First-principles data

crystal & symmetry & case & theory & remark & result \\
\hline
La5Si3O & Fmmm & neutral La monovacancy (14-fold site), cell size N_atoms = 36 & N12 & - & density of electronic states g(E) within roughly 0.4 eV on either side of the Fermi level 0.835 states/eV per atom \\
Zr2BTe(11-20) slab & P63/mmc & 7.2 Å thin film & r2SCAN & - & work function φ 3.75 eV \\
AuAg14Zn & Amm2 & neutral Zn-on-Ag antisite defect (site 1 of 7), 32-atom simulation cell, with respect to the elemental phases & r²SCAN+D3(BJ)-ATM & - & ΔE_f -0.02 eV \\
LaZrTaN3 & P21/m & neutral La monovacancy, cell size N_atoms = 24 & r2SCAN & - & average outward displacement of the defect's nearest neighbors 0.074 Å; maximum atomic displacement in the host lattice 0.186 Å \\
Ba3AuAg3 & C2/m & - & r2SCAN & - & formation energy -0.40 eV per atom \\
AuAgBiSe3 & P21/m & (010) surface, 8.2 Å film & HSE06 & - & theoretical energy gap 1.24 eV \\
Nb4N5 & I4/m & Ag substituting for Nb, 1 in 16 & mBEEF & - & density of electronic states g(E) within roughly 0.4 eV on either side of the Fermi level 0.175 states/eV per atom \\
AsP5 & - & ultrathin sheet & LAK & doubtful & ionization potential (IP) 5.40 eV \\
Pb5Se3Te2 & Immm & - & HISS+SOC & - & theoretical energy gap 0.16 eV \\
GaAl2In3P3Sb3 & Pmm2 & - & LAK & doubtful: it includes the strain energy of another functional's geometry & alloy formation enthalpy from the Pmm2 parent compounds GaAl5P3Sb3 and GaIn5P3Sb3 13.41 meV atom⁻¹ \\
delta′-dititanium nitride & - & Nb-for-Ti substitution, doped with 12.5% niobium & WC & - & density of electronic states g(E) within roughly 0.4 eV on either side of the Fermi level 0.531 states/eV per atom \\
TiCrP8 & C2 & - & HSE06 & doubtful & theoretical energy gap 0.00 eV \\
W3SnS4Se4 & Pm & P-for-S substitution (site 1 of 4), site fraction 1/8 & HSE06+D3(BJ) & - & substitution energy 1.91 eV \\
LiMnPO4 (lithium manganese phosphate) & Cmcm & neutral P monovacancy, cell size N_atoms = 28 & r2SCAN & not the ground state & total spin moment per cell 15 Bohr magnetons; largest single-site spin moment (m_max) 3.335 Bohr magnetons \\
Pd5Au(100) slab & C2/m & 6.8 Å thin film & AM05 & doubtful: it includes the strain energy of another functional's geometry & specific surface energy 1.68 J/m² \\
ZrCuSi(001) slab & Pnma & 7.2 Å thin film & PBEsol & - & work function φ 3.49 eV \\